## HfZrO4 (Pc), Si on Hf's site next to a vacancy of Hf, an ordered alloy
HSE06 hybrid DFT results
remark: the host may rearrange around Si_Hf–v_Hf(-1); the host may rearrange around v_Hf(-1); v_Hf can rearrange into a lower defect
pairing energy for (Si(Hf)–Vac(Hf))′ formed from Si(Hf)^{×} + Vac(Hf)′ (positive if bound): 1.06 eV